At the AM05 level, cubic BiTlF6 in Fm-3m (uniaxial [001] strain of -1.2%) shows a computed smallest direct gap of 2.923 eV.
At the PBEsol level, rhombohedral CoAgBi6 in R-3 (in the unit cell of CoAgSn6) shows a density of states within about 0.2 eV of the Fermi level of 0.649 states/eV per atom.
According to WC, tetragonal CsBe4Sb3 in P4/mmm has a volume of 22.6 Å³/atom.
At the r2SCAN level, orthorhombic TaTi2Cr4Mo in Pmmm shows a density of states within about 0.2 eV of the Fermi level of 1.079 states/eV per atom.